{"formula": "As2Se2S", "case": "freestanding sheet", "xc": "DFT (PBEsol)", "electron affinity [eV]": 3.43}